DFT results

According to r²SCAN, Ni5GaAs2 (nickel gallium arsenide) in Immm, No. 71 has a resistivity times mean free path along worst axis of 16.5 ×10⁻¹⁶ Ω m².